r2SCAN run on Cu2TaW3 (Cmmm, #65) finished: Debye temperature from elastic constants = 306.3 K
PBEsol run on Ir5MoRuTa (Pmm2, #25) finished: V/N = 14.4 Å³/atom
r2SCAN run on AlMo2N (P6_3/mmc, #194), using the Mo2CrN cell parameters finished: near-Fermi-level density of states (DOS, window half-width ≈ 0.2 eV) = 0.809 states/eV per atom
SevenNet-0 (machine-learned potential) run on K2Se4SnZn (I-42m, #121) finished: G_Hill = 7.41 GPa, Young's modulus E in the Hill approximation = 19.52 GPa, elastic modulus C11 = 25.92 GPa, elastic modulus C12 = 12.80 GPa, elastic modulus C13 = 8.17 GPa, elastic modulus C33 = 53.80 GPa
BLYP run on AgAlY (Imm2, #44) finished: near-Fermi-level density of states (DOS, window half-width ≈ 0.2 eV) = 0.539 states/eV per atom
HSE06 run on Mg2ScMoO6 (C2/m) (remark: doubtful) finished: largest single-site spin moment (m_max) = 0.846 Bohr magnetons
RPA@r²SCAN run on NbCoSi (Imma) finished: formation energy = -0.58 eV/atom
HSE12s run on CoRu3Si5W (P4mm, #99) finished: calculated electronic band gap = 0.00 eV
PBEsol run on ordered Sn1.5Si1.5N4 (C2, #5), uniaxial strain ∥ [001]: +0.5% finished: V/N = 12.1 Å³/atom
r2SCAN run on Cr2FeNi3 (P4/mmm) (remark: doubtful: it includes the strain energy of another functional's geometry) finished: formation energy = 0.13 eV/atom
MACE-MPA-0 (machine-learned potential) run on Ni8Si (I4/mmm) finished: G_Hill = 83.73 GPa, Young's modulus E in the Hill approximation = 221.5 GPa, elastic modulus C11 = 343.9 GPa, elastic modulus C12 = 101.7 GPa, elastic modulus C13 = 177.2 GPa, elastic modulus C33 = 275.8 GPa
r2SCAN run on Ba2CaS3 (P-3m1, #164), using the Ba2SrS3 cell parameters finished: B0 = 39 GPa
PET-MAD-S 1.6 (machine-learned potential) run on Sr2Pd4As3Pb (P-4m2) finished: formation energy = -0.77 eV/atom
LDA run on Al2MnRu3 (P4/mmm, #123) (remark: not the ground state; doubtful: it includes the strain energy of another functional's geometry) finished: formation energy = -0.37 eV/atom
HSE06+D3(BJ) run on HfS3Se3Zr2 (R3, #146), -1.5% [11-20] uniaxial strain, lateral dimensions fixed finished: calculated direct gap Eg,dir = 2.023 eV
rVV10 run on Cl6MgSn2 (C2/m, #12) finished: hole eff. mass (directional harmonic avg.) = 1.707 m₀, G_Hill = 8.58 GPa, Young's modulus E in the Hill approximation = 22.74 GPa, Poisson's ratio (Hill) = 0.325